| crystal | space group | theory | bulk modulus B [GPa] | expt. |
|---|---|---|---|---|
| Ta3Al5 | Pmmm | PET-OMAD-S (machine-learned potential) | 143 | - |
| ZrO2 | Pnma | PET-OMAD-S (machine-learned potential) | 116 | ZrO2 (ZrO2 type, 7-coordinated, P21/c): bulk modulus = 210 GPa |
| Al4 As1 P3 | Amm2 | GFN1-xTB (tight binding) | 70 | - |
| Sn2Ge3Pb3 | P3m1 | DFT-PBE | 35 | - |